Relaxed structures from a DFT study of an adlayer of Al(CH3) on Al-terminated Ni2Al3(10-11)

They can include metastable forms and reference structures, such as a clean host or a free molecule. Learned potentials proposed many of the starting structures, and made any amorphous part.

A slab (Al67C7H21Ni30), relaxed in rev-vdW-DF2 with the first 50 atoms held:
125
Lattice="11.7163 0 0 -5.5533 10.3166 0 0 0 27.5" pbc="T T F"
Al 5.361 1.13 6
Al 1.908 3.193 6
Al -1.546 5.256 6
Al 6.716 7.32 6
Al 3.262 9.383 6
Al 2.685 0.572 6.108
Al 8.154 1.882 6.054
Al -0.769 2.635 6.108
Al 4.7 3.946 6.054
Al 7.493 4.698 6.108
Al 1.246 6.009 6.054
Al 4.039 6.762 6.108
Al -2.208 8.072 6.054
Al 0.585 8.825 6.108
Al 6.055 10.136 6.054
Ni 9.837 0.777 7.418
Ni 6.383 2.841 7.418
Ni 2.929 4.904 7.418
Ni -0.524 6.967 7.418
Ni -3.978 9.031 7.418
Ni 7.162 0.221 7.528
Ni 3.708 2.284 7.528
Ni 0.254 4.348 7.528
Ni -3.2 6.411 7.528
Ni 5.063 8.474 7.528
Al 2.598 0.427 8.839
Al -0.856 2.49 8.839
Al 7.407 4.553 8.839
Al 3.953 6.617 8.839
Al 0.499 8.68 8.839
Al 5.391 1.179 8.892
Al 8.184 1.932 8.946
Al 1.937 3.243 8.892
Al 4.73 3.995 8.946
Al -1.517 5.306 8.892
Al 1.276 6.059 8.946
Al 6.746 7.369 8.892
Al -2.178 8.122 8.946
Al 3.292 9.433 8.892
Al 6.085 10.185 8.946
Ni 7.074 0.074 10.257
Ni 3.62 2.138 10.257
Ni 0.166 4.201 10.257
Ni -3.287 6.264 10.257
Ni 4.975 8.328 10.257
Ni 0.945 1.582 10.366
Ni 9.207 3.645 10.366
Ni 5.753 5.708 10.366
Ni 2.299 7.771 10.366
Ni -1.155 9.835 10.366
Al 8.095 1.791 11.645
Al 6.003 10.04 11.645
Al 2.626 0.48 11.721
Al -0.829 2.534 11.733
Al 4.632 3.85 11.681
Al 7.441 4.603 11.721
Al 1.187 5.91 11.656
Al 3.973 6.667 11.728
Al -2.259 7.967 11.681
Al 0.533 8.722 11.728
Al 5.426 1.224 11.767
Al 1.944 3.28 11.797
Al -1.487 5.33 11.797
Al 6.768 7.421 11.767
Al 3.31 9.464 11.803
Ni 0.843 1.407 13.138
Ni 6.422 2.938 13.146
Ni 9.102 3.472 13.138
Ni 5.678 5.58 13.085
Ni -3.911 9.111 13.146
Ni -1.233 9.707 13.085
Ni 9.881 0.85 13.189
Ni 2.978 4.978 13.169
Ni -0.482 7.045 13.169
Ni 2.189 7.588 13.158
Al 8.036 1.715 14.447
Al 5.964 9.952 14.447
Al 5.346 1.189 14.516
Al 1.917 3.161 14.537
Al -1.578 5.249 14.537
Al 1.145 5.839 14.506
Al 6.776 7.334 14.516
Al 3.234 9.336 14.549
Al 2.619 0.455 14.59
Al -0.82 2.55 14.564
Al 4.665 3.889 14.608
Al 7.422 4.585 14.589
Al 3.981 6.644 14.586
Al -2.24 8.014 14.608
Al 0.51 8.718 14.586
Al 7.088 0.09 16.348
Al 0.155 4.181 16.34
Al 4.983 8.348 16.348
Al 3.586 2.194 16.387
Al -3.222 6.26 16.386
Al 5.655 5.542 16.527
Al -1.254 9.669 16.527
C 7.5 0.56 18.227
C 5.202 8.937 18.227
H 8.519 0.972 18.289
C 3.489 2.449 18.346
C 0.201 4.247 18.316
C -2.947 6.293 18.345
H 5.077 10.028 18.287
C 5.46 5.415 18.5
C -1.274 9.434 18.5
H 6.797 1.323 18.595
H 3.127 3.463 18.568
H -1.882 6.455 18.564
H 6.208 8.685 18.593
H 0.692 3.348 18.714
H -0.822 4.287 18.718
H 0.749 5.129 18.681
H 2.792 1.725 18.794
H 4.471 2.322 18.823
H 8.463 5.335 18.79
H 4.388 5.443 18.756
H -3.523 7.097 18.825
H -0.738 8.505 18.755
H 5.868 4.454 18.854
H 4.462 8.465 18.89
H -2.313 9.334 18.854
H 1.886 10.001 18.89
H 5.963 6.224 19.044
H -0.803 10.262 19.045

A slab (Al67C7H21Ni30), relaxed in rev-vdW-DF2 with the first 50 atoms held:
125
Lattice="11.7163 0 0 -5.5533 10.3166 0 0 0 27.5" pbc="T T F"
Al 5.361 1.13 6
Al 1.908 3.193 6
Al -1.546 5.256 6
Al 6.716 7.32 6
Al 3.262 9.383 6
Al 2.685 0.572 6.108
Al 8.154 1.882 6.054
Al -0.769 2.635 6.108
Al 4.7 3.946 6.054
Al 7.493 4.698 6.108
Al 1.246 6.009 6.054
Al 4.039 6.762 6.108
Al -2.208 8.072 6.054
Al 0.585 8.825 6.108
Al 6.055 10.136 6.054
Ni 9.837 0.777 7.418
Ni 6.383 2.841 7.418
Ni 2.929 4.904 7.418
Ni -0.524 6.967 7.418
Ni -3.978 9.031 7.418
Ni 7.162 0.221 7.528
Ni 3.708 2.284 7.528
Ni 0.254 4.348 7.528
Ni -3.2 6.411 7.528
Ni 5.063 8.474 7.528
Al 2.598 0.427 8.839
Al -0.856 2.49 8.839
Al 7.407 4.553 8.839
Al 3.953 6.617 8.839
Al 0.499 8.68 8.839
Al 5.391 1.179 8.892
Al 8.184 1.932 8.946
Al 1.937 3.243 8.892
Al 4.73 3.995 8.946
Al -1.517 5.306 8.892
Al 1.276 6.059 8.946
Al 6.746 7.369 8.892
Al -2.178 8.122 8.946
Al 3.292 9.433 8.892
Al 6.085 10.185 8.946
Ni 7.074 0.074 10.257
Ni 3.62 2.138 10.257
Ni 0.166 4.201 10.257
Ni -3.287 6.264 10.257
Ni 4.975 8.328 10.257
Ni 0.945 1.582 10.366
Ni 9.207 3.645 10.366
Ni 5.753 5.708 10.366
Ni 2.299 7.771 10.366
Ni -1.155 9.835 10.366
Al 2.622 0.464 11.704
Al 8.089 1.787 11.672
Al -0.842 2.527 11.724
Al 4.647 3.843 11.672
Al 7.434 4.6 11.724
Al 1.189 5.897 11.668
Al 3.979 6.646 11.724
Al -2.263 7.979 11.667
Al 0.521 8.719 11.704
Al 5.984 10.032 11.668
Al 5.414 1.217 11.801
Al 1.963 3.273 11.768
Al -1.5 5.348 11.794
Al 6.775 7.404 11.795
Al 3.306 9.47 11.768
Ni 0.837 1.42 13.085
Ni 9.114 3.487 13.118
Ni 5.658 5.552 13.119
Ni 2.209 7.6 13.085
Ni -1.243 9.687 13.127
Ni 9.865 0.83 13.154
Ni 6.442 2.938 13.213
Ni 2.963 4.953 13.155
Ni -0.457 7.059 13.194
Ni -3.929 9.133 13.194
Al 2.675 0.568 14.486
Al 1.862 3.164 14.512
Al -1.527 5.248 14.531
Al 6.699 7.333 14.532
Al -2.271 7.966 14.511
Al 0.587 8.814 14.486
Al 3.258 9.329 14.511
Al 5.378 1.157 14.552
Al 8.11 1.815 14.589
Al -0.823 2.546 14.582
Al 4.662 3.875 14.589
Al 7.472 4.662 14.555
Al 1.212 5.957 14.586
Al 3.986 6.672 14.582
Al 6.026 10.081 14.586
Al -3.253 6.321 16.326
Al 7.091 0.108 16.379
Al 3.642 2.168 16.379
Al 0.149 4.263 16.388
Al 5.036 8.342 16.388
Al 9.875 0.84 16.483
Al 2.967 4.966 16.482
C 3.498 1.685 18.294
C -0.156 4.302 18.342
C -3.093 6.586 18.28
C 5.21 8.092 18.343
C 1.179 10.065 18.294
H 3.618 0.597 18.408
C 9.988 1.123 18.447
C 3.161 5.197 18.447
H 0.165 9.652 18.405
H -1.226 4.171 18.556
H -2.033 6.651 18.568
H 5.597 7.087 18.559
H -3.59 7.52 18.579
H 2.507 1.963 18.684
H 9.465 2.056 18.708
H 4.231 5.173 18.709
H 1.895 9.325 18.683
H 11.042 1.223 18.75
H 0.167 5.268 18.758
H 8.165 5.758 18.841
H 2.754 6.175 18.75
H 5.909 8.832 18.761
H 6.807 0.658 18.907
H 4.263 2.185 18.906
H 0.398 3.504 18.856
H 4.243 8.206 18.854
H 9.538 0.304 19.023
H 2.648 4.415 19.022

A slab (Al67C7H21Ni30), relaxed in rev-vdW-DF2 with the first 50 atoms held:
125
Lattice="11.7163 0 0 -5.5533 10.3166 0 0 0 27.5" pbc="T T F"
Al 5.361 1.13 6
Al 1.908 3.193 6
Al -1.546 5.256 6
Al 6.716 7.32 6
Al 3.262 9.383 6
Al 2.685 0.572 6.108
Al 8.154 1.882 6.054
Al -0.769 2.635 6.108
Al 4.7 3.946 6.054
Al 7.493 4.698 6.108
Al 1.246 6.009 6.054
Al 4.039 6.762 6.108
Al -2.208 8.072 6.054
Al 0.585 8.825 6.108
Al 6.055 10.136 6.054
Ni 9.837 0.777 7.418
Ni 6.383 2.841 7.418
Ni 2.929 4.904 7.418
Ni -0.524 6.967 7.418
Ni -3.978 9.031 7.418
Ni 7.162 0.221 7.528
Ni 3.708 2.284 7.528
Ni 0.254 4.348 7.528
Ni -3.2 6.411 7.528
Ni 5.063 8.474 7.528
Al 2.598 0.427 8.839
Al -0.856 2.49 8.839
Al 7.407 4.553 8.839
Al 3.953 6.617 8.839
Al 0.499 8.68 8.839
Al 5.391 1.179 8.892
Al 8.184 1.932 8.946
Al 1.937 3.243 8.892
Al 4.73 3.995 8.946
Al -1.517 5.306 8.892
Al 1.276 6.059 8.946
Al 6.746 7.369 8.892
Al -2.178 8.122 8.946
Al 3.292 9.433 8.892
Al 6.085 10.185 8.946
Ni 7.074 0.074 10.257
Ni 3.62 2.138 10.257
Ni 0.166 4.201 10.257
Ni -3.287 6.264 10.257
Ni 4.975 8.328 10.257
Ni 0.945 1.582 10.366
Ni 9.207 3.645 10.366
Ni 5.753 5.708 10.366
Ni 2.299 7.771 10.366
Ni -1.155 9.835 10.366
Al 2.618 0.465 11.733
Al 8.097 1.78 11.671
Al -0.832 2.527 11.733
Al 4.644 3.841 11.664
Al 7.431 4.59 11.707
Al 1.183 5.91 11.662
Al 3.972 6.647 11.7
Al -2.271 7.975 11.671
Al 0.52 8.719 11.706
Al 5.996 10.037 11.664
Al 5.413 1.216 11.796
Al 1.958 3.278 11.796
Al -1.495 5.343 11.793
Al 6.766 7.404 11.773
Al 3.313 9.468 11.772
Ni 0.847 1.421 13.101
Ni 9.114 3.487 13.111
Ni 5.652 5.55 13.105
Ni 2.21 7.608 13.102
Ni -1.249 9.678 13.111
Ni 9.865 0.837 13.177
Ni 6.437 2.931 13.196
Ni 2.979 4.984 13.186
Ni -0.469 7.06 13.193
Ni -3.939 9.083 13.175
Al 5.354 1.135 14.546
Al 4.632 3.842 14.529
Al 7.476 4.674 14.504
Al -1.54 5.253 14.536
Al 1.189 5.901 14.519
Al 4.023 6.733 14.488
Al 6.699 7.295 14.519
Al 0.574 8.8 14.501
Al 3.251 9.354 14.517
Al 2.635 0.476 14.598
Al 8.092 1.829 14.591
Al -0.83 2.548 14.603
Al 1.887 3.162 14.55
Al -2.224 7.993 14.59
Al 6.028 10.089 14.585
Al 3.623 2.178 16.349
Al 0.2 4.242 16.344
Al 7.055 0.125 16.384
Al -3.225 6.27 16.383
Al 4.981 8.335 16.41
Al 9.817 0.855 16.484
Al -3.895 9.049 16.483
C 3.68 2.377 18.315
C 0.336 4.53 18.294
C 8.458 5.818 18.312
C 4.644 7.75 18.276
C 1.141 10.17 18.313
C 10.026 1.161 18.437
H 8.717 4.755 18.442
H 5.091 6.755 18.43
H 3.559 7.665 18.444
C -3.735 9.382 18.437
H 0.11 9.806 18.445
H 4.023 3.389 18.582
H 1.385 4.454 18.617
H -0.029 5.537 18.55
H 1.347 0.025 18.7
H -0.626 1.296 18.687
H 9.488 2.085 18.706
H 2.679 2.229 18.748
H 7.457 5.984 18.737
H -2.665 9.444 18.695
H 1.827 9.423 18.74
H 4.364 1.649 18.772
H 6.809 0.789 18.881
H -0.256 3.796 18.858
H -2.538 6.423 18.883
H 9.626 0.34 19.049
H 5.063 8.441 19.021
H -4.192 8.589 19.046

A slab (Al70C10H30Ni30), relaxed in rev-vdW-DF2 with the first 50 atoms held:
140
Lattice="11.7163 0 0 -5.5533 10.3166 0 0 0 27.5" pbc="T T F"
Al 5.361 1.13 6
Al 1.908 3.193 6
Al -1.546 5.256 6
Al 6.716 7.32 6
Al 3.262 9.383 6
Al 2.685 0.572 6.108
Al 8.154 1.882 6.054
Al -0.769 2.635 6.108
Al 4.7 3.946 6.054
Al 7.493 4.698 6.108
Al 1.246 6.009 6.054
Al 4.039 6.762 6.108
Al -2.208 8.072 6.054
Al 0.585 8.825 6.108
Al 6.055 10.136 6.054
Ni 9.837 0.777 7.418
Ni 6.383 2.841 7.418
Ni 2.929 4.904 7.418
Ni -0.524 6.967 7.418
Ni -3.978 9.031 7.418
Ni 7.162 0.221 7.528
Ni 3.708 2.284 7.528
Ni 0.254 4.348 7.528
Ni -3.2 6.411 7.528
Ni 5.063 8.474 7.528
Al 2.598 0.427 8.839
Al -0.856 2.49 8.839
Al 7.407 4.553 8.839
Al 3.953 6.617 8.839
Al 0.499 8.68 8.839
Al 5.391 1.179 8.892
Al 8.184 1.932 8.946
Al 1.937 3.243 8.892
Al 4.73 3.995 8.946
Al -1.517 5.306 8.892
Al 1.276 6.059 8.946
Al 6.746 7.369 8.892
Al -2.178 8.122 8.946
Al 3.292 9.433 8.892
Al 6.085 10.185 8.946
Ni 7.074 0.074 10.257
Ni 3.62 2.138 10.257
Ni 0.166 4.201 10.257
Ni -3.287 6.264 10.257
Ni 4.975 8.328 10.257
Ni 0.945 1.582 10.366
Ni 9.207 3.645 10.366
Ni 5.753 5.708 10.366
Ni 2.299 7.771 10.366
Ni -1.155 9.835 10.366
Al 2.619 0.462 11.729
Al 8.099 1.789 11.665
Al -0.834 2.526 11.73
Al 4.645 3.852 11.665
Al 7.428 4.589 11.73
Al 1.19 5.915 11.665
Al 3.974 6.652 11.729
Al -2.263 7.979 11.665
Al 0.52 8.715 11.73
Al 5.999 10.042 11.665
Al 5.417 1.223 11.761
Al 1.963 3.286 11.761
Al -1.491 5.349 11.761
Al 6.772 7.413 11.761
Al 3.318 9.476 11.761
Ni 0.856 1.432 13.113
Ni 9.118 3.496 13.114
Ni 5.664 5.559 13.113
Ni 2.21 7.622 13.114
Ni -1.244 9.685 13.114
Ni 9.874 0.838 13.168
Ni 6.42 2.901 13.168
Ni 2.966 4.964 13.168
Ni -0.488 7.028 13.168
Ni -3.942 9.091 13.168
Al 5.352 1.114 14.51
Al 1.898 3.177 14.51
Al -1.556 5.241 14.511
Al 6.706 7.304 14.51
Al 3.252 9.367 14.51
Al 2.638 0.493 14.589
Al 8.13 1.841 14.593
Al -0.816 2.557 14.589
Al 4.676 3.904 14.593
Al 7.447 4.62 14.589
Al 1.222 5.968 14.593
Al 3.993 6.683 14.589
Al -2.232 8.031 14.594
Al 0.539 8.747 14.589
Al 6.031 10.095 14.593
Al 7.079 0.083 16.419
Al 3.625 2.146 16.419
Al 0.171 4.209 16.419
Al -3.283 6.272 16.419
Al 4.979 8.336 16.419
Al 9.898 0.877 16.49
Al 6.444 2.941 16.49
Al 2.991 5.004 16.49
Al -0.464 7.067 16.49
Al -3.918 9.131 16.49
C 3.436 1.825 18.364
C -0.019 3.887 18.364
C 8.242 5.95 18.364
C 4.79 8.016 18.364
C 1.335 10.075 18.363
C 9.989 1.036 18.468
C 6.536 3.097 18.469
C 3.083 5.164 18.469
C -0.373 7.224 18.469
C -3.825 9.29 18.469
H 3.903 0.867 18.631
H 2.372 1.774 18.633
H 0.445 2.927 18.631
H -1.084 3.838 18.632
H 8.707 4.99 18.629
H 7.178 5.9 18.633
H 5.253 7.056 18.631
H 3.725 7.969 18.634
H 1.799 9.115 18.629
H 0.27 10.026 18.631
H 11.041 1.067 18.79
H 9.508 1.971 18.789
H 7.587 3.128 18.79
H 6.054 4.032 18.79
H 4.135 5.194 18.789
H 2.603 6.1 18.788
H 0.678 7.255 18.791
H -0.856 8.158 18.79
H -2.774 9.323 18.789
H -4.308 10.225 18.789
H 9.497 0.202 18.98
H 7.359 0.547 18.958
H 6.044 2.262 18.979
H 3.905 2.616 18.957
H 2.591 4.33 18.981
H 0.452 4.676 18.958
H -0.865 6.389 18.979
H -3.003 6.739 18.958
H -4.316 8.456 18.981
H 5.262 8.805 18.957

A slab (Al70C10H30Ni30), relaxed in rev-vdW-DF2 with the first 50 atoms held:
140
Lattice="11.7163 0 0 -5.5533 10.3166 0 0 0 27.5" pbc="T T F"
Al 5.361 1.13 6
Al 1.908 3.193 6
Al -1.546 5.256 6
Al 6.716 7.32 6
Al 3.262 9.383 6
Al 2.685 0.572 6.108
Al 8.154 1.882 6.054
Al -0.769 2.635 6.108
Al 4.7 3.946 6.054
Al 7.493 4.698 6.108
Al 1.246 6.009 6.054
Al 4.039 6.762 6.108
Al -2.208 8.072 6.054
Al 0.585 8.825 6.108
Al 6.055 10.136 6.054
Ni 9.837 0.777 7.418
Ni 6.383 2.841 7.418
Ni 2.929 4.904 7.418
Ni -0.524 6.967 7.418
Ni -3.978 9.031 7.418
Ni 7.162 0.221 7.528
Ni 3.708 2.284 7.528
Ni 0.254 4.348 7.528
Ni -3.2 6.411 7.528
Ni 5.063 8.474 7.528
Al 2.598 0.427 8.839
Al -0.856 2.49 8.839
Al 7.407 4.553 8.839
Al 3.953 6.617 8.839
Al 0.499 8.68 8.839
Al 5.391 1.179 8.892
Al 8.184 1.932 8.946
Al 1.937 3.243 8.892
Al 4.73 3.995 8.946
Al -1.517 5.306 8.892
Al 1.276 6.059 8.946
Al 6.746 7.369 8.892
Al -2.178 8.122 8.946
Al 3.292 9.433 8.892
Al 6.085 10.185 8.946
Ni 7.074 0.074 10.257
Ni 3.62 2.138 10.257
Ni 0.166 4.201 10.257
Ni -3.287 6.264 10.257
Ni 4.975 8.328 10.257
Ni 0.945 1.582 10.366
Ni 9.207 3.645 10.366
Ni 5.753 5.708 10.366
Ni 2.299 7.771 10.366
Ni -1.155 9.835 10.366
Al 2.622 0.466 11.72
Al 8.095 1.783 11.688
Al -0.832 2.529 11.72
Al 4.642 3.847 11.688
Al 7.43 4.592 11.72
Al 1.188 5.91 11.688
Al 3.976 6.655 11.72
Al -2.266 7.973 11.688
Al 0.522 8.719 11.72
Al 5.996 10.037 11.688
Al 5.419 1.226 11.765
Al 1.965 3.289 11.765
Al -1.489 5.352 11.765
Al 6.774 7.415 11.765
Al 3.32 9.479 11.765
Ni 0.867 1.45 13.104
Ni 9.129 3.513 13.104
Ni 5.675 5.576 13.104
Ni 2.221 7.64 13.104
Ni -1.233 9.703 13.104
Ni 9.883 0.853 13.17
Ni 6.43 2.917 13.17
Ni 2.976 4.98 13.17
Ni -0.478 7.043 13.17
Ni -3.932 9.107 13.17
Al 5.375 1.152 14.509
Al 1.922 3.215 14.509
Al -1.532 5.278 14.51
Al 6.73 7.342 14.509
Al 3.276 9.405 14.509
Al 2.603 0.432 14.612
Al 8.117 1.819 14.609
Al -0.851 2.496 14.612
Al 4.663 3.882 14.609
Al 7.411 4.559 14.612
Al 1.209 5.945 14.609
Al 3.957 6.622 14.612
Al -2.245 8.009 14.609
Al 0.503 8.686 14.612
Al 6.017 10.072 14.609
Al 7.106 0.124 16.403
Al 3.651 2.188 16.403
Al 0.198 4.25 16.404
Al -3.257 6.314 16.403
Al 5.006 8.377 16.404
Al 0.829 1.385 16.546
Al 9.092 3.45 16.546
Al 5.638 5.512 16.546
Al 2.183 7.576 16.546
Al -1.27 9.639 16.546
C 7.32 0.473 18.34
C 3.859 2.529 18.342
C 0.41 4.59 18.342
C -3.047 6.663 18.34
C 5.21 8.715 18.343
C 0.764 1.257 18.528
C 9.031 3.334 18.529
C 5.574 5.388 18.528
C 2.116 7.454 18.528
C -1.327 9.52 18.529
H 8.389 0.531 18.587
H 6.858 1.437 18.594
H 4.927 2.583 18.595
H 3.396 3.491 18.601
H 1.478 4.648 18.592
H -0.056 5.551 18.603
H -1.979 6.718 18.592
H -3.507 7.628 18.594
H 6.278 8.768 18.599
H 4.748 9.677 18.603
H 1.247 0.323 18.852
H -0.283 1.226 18.864
H 9.517 2.404 18.86
H 7.985 3.305 18.868
H 6.058 4.455 18.854
H 4.527 5.358 18.865
H 2.602 6.524 18.857
H 1.069 7.421 18.862
H -0.844 8.587 18.856
H -2.373 9.492 18.87
H 4.727 0.04 19.026
H 3.397 1.747 18.953
H 1.262 2.092 19.033
H -0.048 3.806 18.953
H -2.188 4.175 19.026
H 8.206 5.886 18.956
H 6.072 6.224 19.03
H 4.746 7.932 18.951
H 2.609 8.293 19.03
H 1.309 10.011 18.957

A slab (Al70C10H30Ni30), relaxed in rev-vdW-DF2 with the first 50 atoms held:
140
Lattice="11.7163 0 0 -5.5533 10.3166 0 0 0 27.5" pbc="T T F"
Al 5.361 1.13 6
Al 1.908 3.193 6
Al -1.546 5.256 6
Al 6.716 7.32 6
Al 3.262 9.383 6
Al 2.685 0.572 6.108
Al 8.154 1.882 6.054
Al -0.769 2.635 6.108
Al 4.7 3.946 6.054
Al 7.493 4.698 6.108
Al 1.246 6.009 6.054
Al 4.039 6.762 6.108
Al -2.208 8.072 6.054
Al 0.585 8.825 6.108
Al 6.055 10.136 6.054
Ni 9.837 0.777 7.418
Ni 6.383 2.841 7.418
Ni 2.929 4.904 7.418
Ni -0.524 6.967 7.418
Ni -3.978 9.031 7.418
Ni 7.162 0.221 7.528
Ni 3.708 2.284 7.528
Ni 0.254 4.348 7.528
Ni -3.2 6.411 7.528
Ni 5.063 8.474 7.528
Al 2.598 0.427 8.839
Al -0.856 2.49 8.839
Al 7.407 4.553 8.839
Al 3.953 6.617 8.839
Al 0.499 8.68 8.839
Al 5.391 1.179 8.892
Al 8.184 1.932 8.946
Al 1.937 3.243 8.892
Al 4.73 3.995 8.946
Al -1.517 5.306 8.892
Al 1.276 6.059 8.946
Al 6.746 7.369 8.892
Al -2.178 8.122 8.946
Al 3.292 9.433 8.892
Al 6.085 10.185 8.946
Ni 7.074 0.074 10.257
Ni 3.62 2.138 10.257
Ni 0.166 4.201 10.257
Ni -3.287 6.264 10.257
Ni 4.975 8.328 10.257
Ni 0.945 1.582 10.366
Ni 9.207 3.645 10.366
Ni 5.753 5.708 10.366
Ni 2.299 7.771 10.366
Ni -1.155 9.835 10.366
Al 2.615 0.454 11.711
Al 8.092 1.792 11.687
Al -0.831 2.534 11.715
Al 4.646 3.841 11.682
Al 7.436 4.598 11.728
Al 1.192 5.906 11.675
Al 3.98 6.656 11.721
Al -2.257 7.971 11.683
Al 0.516 8.726 11.725
Al 6.002 10.033 11.667
Al 5.415 1.224 11.773
Al 1.97 3.281 11.768
Al -1.486 5.35 11.769
Al 6.775 7.417 11.757
Al 3.32 9.484 11.75
Ni 0.846 1.425 13.105
Ni 9.138 3.522 13.11
Ni 5.676 5.563 13.098
Ni 2.213 7.629 13.092
Ni -1.251 9.706 13.141
Ni 9.886 0.86 13.166
Ni 6.442 2.92 13.174
Ni 2.982 4.981 13.161
Ni -0.476 7.039 13.167
Ni -3.931 9.086 13.182
Al 2.614 0.535 14.546
Al 5.414 1.163 14.53
Al 1.917 3.199 14.497
Al -1.544 5.297 14.539
Al 6.716 7.304 14.508
Al 3.272 9.379 14.47
Al 5.969 10.038 14.544
Al 8.143 1.815 14.604
Al -0.807 2.518 14.582
Al 4.671 3.889 14.595
Al 7.429 4.554 14.639
Al 1.192 5.912 14.587
Al 3.937 6.623 14.631
Al -2.244 8.003 14.617
Al 0.524 8.685 14.591
Al 7.192 0.083 16.395
Al 3.618 2.235 16.379
Al 0.261 4.159 16.387
Al -3.243 6.304 16.45
Al 4.905 8.394 16.42
Al 9.206 3.381 16.544
Al -4.046 9.317 16.484
Al -1.183 9.743 16.499
Al 5.622 5.487 16.56
Al 2.047 7.483 16.565
H 0.372 0.369 18.287
C 7.4 0.457 18.326
C 3.837 2.567 18.32
C 0.623 3.974 18.324
C -4.242 10.112 18.305
C -2.919 6.514 18.399
C 4.778 8.589 18.398
H 2.137 0.5 18.453
H 8.46 0.628 18.543
C 9.178 3.221 18.526
H 3.669 3.633 18.516
H 1.673 4.212 18.53
C 5.621 5.417 18.547
C 1.762 7.123 18.498
C -1.069 9.447 18.468
H 6.847 1.371 18.587
H 4.87 2.332 18.618
H 0.44 2.932 18.628
H -1.834 6.58 18.574
H 0.729 6.761 18.618
H 4.563 9.638 18.648
H -0.29 8.7 18.666
H 9.685 2.285 18.808
H 2.431 6.312 18.829
H -3.381 7.433 18.783
H 3.986 7.964 18.82
H 8.145 3.176 18.901
H 6.027 4.447 18.872
H -0.002 4.63 18.944
H 4.594 5.503 18.934
H 5.719 8.31 18.881
H -2.013 9.056 18.861
H 4.734 0.046 19.019
H 3.153 1.997 18.961
H -2.021 4.041 19.031
H 8.397 5.67 18.97
H 6.218 6.212 19.007
H 1.488 9.96 18.965
H 1.908 7.979 19.168
H -4.267 9.432 19.166

A slab (Al71C11H33Ni30), relaxed in rev-vdW-DF2 with the first 50 atoms held:
145
Lattice="11.7163 0 0 -5.5533 10.3166 0 0 0 27.5" pbc="T T F"
Al 5.361 1.13 6
Al 1.908 3.193 6
Al -1.546 5.256 6
Al 6.716 7.32 6
Al 3.262 9.383 6
Al 2.685 0.572 6.108
Al 8.154 1.882 6.054
Al -0.769 2.635 6.108
Al 4.7 3.946 6.054
Al 7.493 4.698 6.108
Al 1.246 6.009 6.054
Al 4.039 6.762 6.108
Al -2.208 8.072 6.054
Al 0.585 8.825 6.108
Al 6.055 10.136 6.054
Ni 9.837 0.777 7.418
Ni 6.383 2.841 7.418
Ni 2.929 4.904 7.418
Ni -0.524 6.967 7.418
Ni -3.978 9.031 7.418
Ni 7.162 0.221 7.528
Ni 3.708 2.284 7.528
Ni 0.254 4.348 7.528
Ni -3.2 6.411 7.528
Ni 5.063 8.474 7.528
Al 2.598 0.427 8.839
Al -0.856 2.49 8.839
Al 7.407 4.553 8.839
Al 3.953 6.617 8.839
Al 0.499 8.68 8.839
Al 5.391 1.179 8.892
Al 8.184 1.932 8.946
Al 1.937 3.243 8.892
Al 4.73 3.995 8.946
Al -1.517 5.306 8.892
Al 1.276 6.059 8.946
Al 6.746 7.369 8.892
Al -2.178 8.122 8.946
Al 3.292 9.433 8.892
Al 6.085 10.185 8.946
Ni 7.074 0.074 10.257
Ni 3.62 2.138 10.257
Ni 0.166 4.201 10.257
Ni -3.287 6.264 10.257
Ni 4.975 8.328 10.257
Ni 0.945 1.582 10.366
Ni 9.207 3.645 10.366
Ni 5.753 5.708 10.366
Ni 2.299 7.771 10.366
Ni -1.155 9.835 10.366
Al 2.624 0.471 11.724
Al 5.423 1.231 11.741
Al 8.107 1.777 11.67
Al -0.821 2.537 11.727
Al 4.628 3.853 11.693
Al 7.422 4.598 11.704
Al -1.488 5.358 11.743
Al 1.191 5.904 11.688
Al 3.966 6.639 11.714
Al -2.281 7.979 11.677
Al 0.529 8.711 11.706
Al 5.998 10.036 11.691
Al 1.969 3.293 11.768
Al 6.766 7.417 11.772
Al 3.325 9.477 11.759
Ni 0.87 1.446 13.129
Ni 6.432 2.919 13.148
Ni 9.118 3.514 13.077
Ni 5.664 5.58 13.127
Ni 2.222 7.62 13.12
Ni -1.223 9.691 13.085
Ni 9.896 0.864 13.178
Ni -0.487 7.044 13.156
Ni -3.931 9.114 13.188
Ni 2.954 4.971 13.251
Al 5.375 1.137 14.453
Al 1.887 3.171 14.522
Al -1.557 5.258 14.462
Al 6.738 7.362 14.526
Al 3.265 9.413 14.485
Al 2.643 0.399 14.638
Al 8.097 1.831 14.566
Al 4.714 3.867 14.613
Al 7.42 4.58 14.57
Al 1.133 5.957 14.624
Al 3.982 6.694 14.578
Al -2.215 8.011 14.602
Al 0.51 8.711 14.571
Al 6.026 10.09 14.628
Al -0.906 2.498 14.664
Al 7.124 0.163 16.368
Al 3.763 2.084 16.398
Al 2.921 4.901 16.419
Al -3.199 6.299 16.363
Al 4.96 8.449 16.42
Al 0.002 4.255 16.461
Al 5.747 5.627 16.54
Al 2.082 7.666 16.548
Al 0.878 1.375 16.573
Al 8.854 3.41 16.6
Al -1.204 9.53 16.61
H 8.797 0.934 18.076
C 4.707 2.27 18.136
H 5.168 3.262 18.135
C 7.882 0.34 18.199
H 5.517 1.54 18.164
C -2.847 6.864 18.222
H -1.759 6.945 18.332
C -0.321 4.41 18.424
C 2.817 4.591 18.395
H -3.282 7.861 18.382
C 5.159 8.838 18.353
C 8.433 3.375 18.546
C 5.811 5.769 18.538
C 1.525 7.606 18.465
H 4.937 9.898 18.523
C 0.99 1.195 18.556
H 7.415 2.972 18.647
H 2.183 3.725 18.608
H -1.252 4.949 18.612
H 0.823 6.769 18.576
C -1.227 9.601 18.613
H 2.622 9.692 18.615
H 6.194 8.646 18.668
H 1.313 0.167 18.777
H 3.799 4.401 18.82
H 6.537 6.523 18.849
H 0.995 8.517 18.753
H 7.242 0.848 18.931
H -0.414 3.414 18.875
H 0.482 4.932 18.948
H 2.397 5.461 18.905
H 4.836 6.075 18.932
H 0.005 1.335 19.025
H 1.696 1.884 19.038
H 4.094 2.154 19.038
H 8.453 4.363 19.013
H 6.093 4.816 19.006
H -3.221 6.196 19.003
H 4.492 8.238 18.984
H -1.183 8.594 19.039
H -2.162 10.071 18.952
H -0.397 10.175 19.038
H 9.113 2.724 19.113
H 2.356 7.463 19.172
